Simulation summary

Ba₂Ge₅N₈ (Pmn2₁) by hybrid DFT (HSE06) -> computed band gap 3.45 eV
CaMgO₆PbW (Pc) by r²SCAN+rVV10 -> density 7.59 g/cm³, energy above competing phases 17 meV/atom, cohesive energy 5.85 eV/atom
Li4Pt7As6 (Im-3m) by DFT (r2SCAN) -> formation energy -0.60 eV per atom
Ag₃KO₂₄Ru₂S₆ (P1̄), (21̄0) face by DFT (r2SCAN) -> surface energy 0.23 J/m²